Calculated properties

We ran DFT (r2SCAN) on the (Hᵢ + N_O) complex in monoclinic hafnium oxide [P2₁/c] (3-fold Hf-coordinated O site, mean distance 2.08 Å, total magnetic moment 1 μB for q = +1 and 0 μB for q = 0) (remark: one charge is never the lowest (negative U); from an extrapolated curve; such barriers missed their lab check, and real ones can be far lower) and found that its nonradiative electron capture barrier in the Marcus approximation, charge state +1 before capture is 2.06 eV.